- H2I3 (space group Fdd2): r²SCAN+rVV10 width of the energy range where the principal components of Re ε differ in sign 3.60 eV, mean interband ε″ (800–2500 nm) 1.9
- AlGa2PdY (space group I-4m2): r2SCAN meta-GGA width of the energy range where the principal components of Re ε differ in sign 0.00 eV, mean interband ε″ (800–2500 nm) 30
- Mg2Pt2Zn3 (space group C2/m): r2SCAN meta-GGA width of the energy range where the principal components of Re ε differ in sign 0.00 eV, mean interband ε″ (800–2500 nm) 35
- Ca3In9Pd2 (space group Immm): r2SCAN meta-GGA width of the energy range where the principal components of Re ε differ in sign 0.00 eV, mean interband ε″ (800–2500 nm) 40
- In2Pd5Pt5 (space group C2/m): r2SCAN meta-GGA width of the energy range where the principal components of Re ε differ in sign 0.00 eV, mean interband ε″ (800–2500 nm) 51
- Ag3FeSc4 (space group P4/mmm): r2SCAN meta-GGA width of the energy range where the principal components of Re ε differ in sign 0.00 eV, mean interband ε″ (800–2500 nm) 21
- CuNb2S4 (space group P3m1): r²SCAN+rVV10 width of the energy range where the principal components of Re ε differ in sign 0.29 eV, mean interband ε″ (800–2500 nm) 2.6
- Ni5Pr (space group P6/mmm): r2SCAN meta-GGA width of the energy range where the principal components of Re ε differ in sign 0.00 eV, mean interband ε″ (800–2500 nm) 45
- AlPtZr2 (space group Amm2): r2SCAN meta-GGA width of the energy range where the principal components of Re ε differ in sign 0.00 eV, mean interband ε″ (800–2500 nm) 34
- CuGe2La2Rh (space group P-6m2): r2SCAN meta-GGA width of the energy range where the principal components of Re ε differ in sign 0.06 eV, mean interband ε″ (800–2500 nm) 34
- AlB14Ca (space group Imma): r2SCAN meta-GGA width of the energy range where the principal components of Re ε differ in sign 0.26 eV, mean interband ε″ (800–2500 nm) 7.5
- Fe2GaMn (space group I4/mmm): r2SCAN meta-GGA width of the energy range where the principal components of Re ε differ in sign 0.00 eV, mean interband ε″ (800–2500 nm) 29